* rhombohedral Li2NbO6V in R-3: DFT-r2SCAN isotropic shear modulus μ (Hill approximation) 111.2 GPa, Young's modulus (Voigt–Reuss–Hill average) 269.5 GPa, C11 301.1 GPa, C12 58.80 GPa, C13 94.21 GPa
* monoclinic Hf4PtZn in C2/m: SevenNet-l3i5 (machine-learned potential) isotropic shear modulus μ (Hill approximation) 29.07 GPa, Young's modulus (Voigt–Reuss–Hill average) 81.26 GPa, ν_VRH 0.398, polycrystalline longitudinal elastic wave velocity vl 3.549 km s⁻¹, polycrystalline shear wave velocity 1.462 km s⁻¹, Debye temperature from elastic constants 182.0 K
* tetragonal AlLa2O6Ru in P4/mmm: SevenNet-l3i5 (machine-learned potential) isotropic shear modulus μ (Hill approximation) 57.95 GPa, Young's modulus (Voigt–Reuss–Hill average) 157.8 GPa, C11 247.6 GPa, C12 146.3 GPa, C13 151.3 GPa, C33 334.1 GPa
* rhombohedral Al3In2NP4 in R3m: GFN1-xTB (tight binding) isotropic shear modulus μ (Hill approximation) 26.16 GPa, Young's modulus (Voigt–Reuss–Hill average) 69.52 GPa, C11 101.0 GPa, C12 50.95 GPa, C13 44.26 GPa, C33 129.8 GPa
* rhombohedral Cd3S4Se3Zn4 in R3m: SevenNet-l3i5+D3(BJ) (machine-learned potential) isotropic shear modulus μ (Hill approximation) 15.73 GPa, Young's modulus (Voigt–Reuss–Hill average) 43.54 GPa, C11 86.93 GPa, C12 49.32 GPa, C13 44.84 GPa, C33 110.8 GPa
* monoclinic InTe (indium monotelluride) in C2/m: PET-OMAD-S+D3(BJ) (machine-learned potential) (remark: doubtful: it relaxed to a cell whose proportions differ from the given one's by over 8%) isotropic shear modulus μ (Hill approximation) 22.72 GPa, Young's modulus (Voigt–Reuss–Hill average) 59.65 GPa, ν_VRH 0.313
* rhombohedral AlN7Sc6 in R-3m: PET-OMAD-S+D3(BJ) (machine-learned potential) isotropic shear modulus μ (Hill approximation) 169.7 GPa, Young's modulus (Voigt–Reuss–Hill average) 406.0 GPa, C11 457.0 GPa, C12 110.6 GPa, C13 106.0 GPa, C33 448.0 GPa
* rhombohedral AlBi2FeO6 in R3: SevenNet-l3i5 (machine-learned potential) isotropic shear modulus μ (Hill approximation) 56.96 GPa, Young's modulus (Voigt–Reuss–Hill average) 144.2 GPa, C11 222.8 GPa, C12 98.57 GPa, C13 37.86 GPa, C33 159.4 GPa